DFT results

Al1 Cu1 Mg3 Pd1 Y3 [P3], neutral interstitial magnesium (Mg_i), 27-atom cell; PBEsol; density of states within about 0.4 eV of the Fermi energy 0.658 states/eV per atom
As1 Cs2 Na1 [P6_3/mmc]; MACE-MPA-0 (machine-learned potential) (remark: doubtful: it relaxed to a cell whose proportions differ from the given one's by over 8%); formation enthalpy -0.33 eV atom⁻¹
Ga2S2Te [I41md]; WC; volume per atom 25.4 A^3/atom
C1 Ga1 Mo2(11-20) [R3m], 7.5 Å film; r2SCAN; workfunction 4.00 eV
Mg1 S1 Se5 Zn5 [Cm], antimony-for-zinc substitution (SbZn) (site 1 of 5), 1 in 15; PBEsol; total spin moment ms of the cell 1 Bohr magnetons; largest local spin magnetic moment μ_spin 0.323 Bohr magnetons
Ru4 Ti5 W1 [P4/mmm]; r2SCAN; volume per atom 14.7 A^3/atom
α-KB3H8; mBJ; calculated largest energy gap near the Fermi level 7.857 eV; calculated HOMO-LUMO energy gap ΔEHL 7.857 eV
ordered ScGa2Al0.5In0.5O6 [C2]; MACE-MPA-0 (machine-learned potential); polycrystalline transverse sound velocity 3.712 km/s; θD from elastic constants 543.0 K